Compound & Space group & Case & Theory & Result \\
\hline
triclinic NaSrP$_3$O$_9$·3H$_2$O & P$\bar{1}$, No. 2 & - & r²SCAN0 & calculated bandgap 8.48 eV \\
monoclinic K$_2$TeBr$_6$ & - & - & diffusion Monte Carlo on cohesion (with LDA's fixed nodes, against r²SCAN+rVV10) & DMC correction to the cohesive energy -0.10 eV atom⁻¹ \\
cubic MnFe$_2$Co & Fm$\bar{3}$m, No. 225 & - & r2SCAN meta-GGA & bulk modulus K 147 GPa \\
Rb3DyO3 & C2/m & - & r²SCAN+rVV10 & volumetric mass density 4.76 g/cm3; E$_{compound}$ − E$_{competing}$ phases 77 meV per atom \\
tetragonal SrAuAl$_6$ & P4/mmm, No. 123 & - & OFR2 & mean atomic volume 20.2 Å3/atom \\
orthorhombic SrInAl & Pnma, No. 62 & - & the RPA on the bulk modulus (on r²SCAN's orbitals) & bulk modulus in the random-phase approximation 45.6 GPa \\
antiperovskite K$_3$OBr & - & - & diffusion Monte Carlo on cohesion (with LDA's fixed nodes, against r²SCAN) & DMC correction to the cohesive energy 0.00 eV atom⁻¹ \\
C15 NaPt$_2$ & - & (100) slab & r2SCAN meta-GGA & E$_{vac}$ − E$_F$ 4.44 eV \\
monoclinic K$_3$AlO$_3$ & C2/m, No. 12 & - & the RPA on the volume (on r²SCAN's orbitals) & volume in the random-phase approximation 17.25 Å3/atom \\
hexagonal Zr$_5$CuSn$_3$ & P6$_3$/mcm, No. 193 & (0001) slab & r2SCAN meta-GGA & E$_{vac}$ − E$_F$ 3.44 eV \\
TlCu(CO3)(OH) & P63/m & - & HSE06 hybrid DFT & calculated bandgap 3.91 eV \\
orthorhombic NH$_4$CoPO$_4$·6H$_2$O & Pmn2$_1$, No. 31 & - & r²SCAN+U+rVV10 & E$_f$ -1.21 eV atom⁻¹ \\
monoclinic V$_3$O$_7$(OH) & P2$_1$/m, No. 11 & (20$\bar{1}$) slab & r²SCAN+rVV10 & E$_{surf}$ 0.30 J m-2 \\
Co2VAl & Fm-3m & - & r2SCAN meta-GGA & rigidity modulus 122 GPa; Young's modulus E 306 GPa \\
trigonal CaGa$_2$Ge$_2$ & P$\bar{3}$m1, No. 164 & - & the RPA on formation and cohesion (on r²SCAN's orbitals) & atomisation energy per atom within the random phase approximation (RPA) 3.27 eV atom⁻¹; RPA formation energy -0.322 eV atom⁻¹ \\
ZnFeRhO4 & Imma & (101) surface & r²SCAN+U & E$_{surf}$ 1.44 J m-2 \\